Simulation summary

D019 WIr3
functional: DFT (r2SCAN)
rms Fermi velocity: 5.10 10⁵ m/s
plasma frequency ωp along a: 4.84 eV
ħω_p,b: 4.84 eV
ωp (E ∥ c): 5.26 eV

BaTi8NbGa26AlO5 (Amm2)
functional: DFT (r2SCAN)
V/N: 15.2 Å³ per atom

Bi4V2O11 (P21/c)
functional: DFT (r2SCAN)
modulus of rigidity (G): 36 GPa
Young's modulus: 88 GPa

Fe2VAl (Fm-3m), neutral Fe monovacancy
functional: DFT (r2SCAN)
change in net magnetic moment per vacancy: 0.00 Bohr magnetons

PtTi13O28 (C2)
functional: r²SCAN+U
E_f: -3.09 eV/atom

CoPt2 (I41/amd)
functional: DFT (r2SCAN)
V/N: 14.2 Å³ per atom

ReTeS (F-43m)
functional: hybrid DFT (HSE06)
theoretical energy band gap: 0.61 eV

MnCr22VO72 (Pm)
functional: r²SCAN+rVV10
theoretical energy band gap: 0.23 eV

BeCN2 (Cmc21)
functional: DFT (r2SCAN)
crystallographic density Dx: 2.69 g/cm^3
formation energy ΔEcp relative to the most competing phases: -86 meV atom⁻¹
E_coh per atom: 5.83 eV/atom

Y3Sc3MoSb2 (P-62m)
functional: DFT (r2SCAN)
bulk elastic modulus: 72 GPa

Pb11In6SnTe12I6 (Cm)
functional: hybrid DFT (HSE06)
theoretical energy band gap: 0.47 eV

TlScO2 (R-3m)
functional: DFT (r2SCAN)
magnetic moment per atom: 0.00 μB/atom

NiCd2 (I4/mcm), (110) surface plane, slab: large
functional: RPBE
remark: relaxed again into space group P4/mmm, with a volume 21% larger than its try's
RPBE ΔE_ads(*H): -0.36 eV

Zn12As7Te2 (P1)
functional: DFT (r2SCAN)
magnetic moment per atom: 0.00 μB/atom

KCu3Se2 (P-3m1)
functional: DD-r²SCANH with spin-orbit coupling
DD-r²SCANH Eg(min. direct) − Eg(fundamental): 0.32 eV

TaVO5 (P2/c), (110) surface plane
functional: r²SCAN+U+rVV10
surface energy γ: 0.99 J m⁻²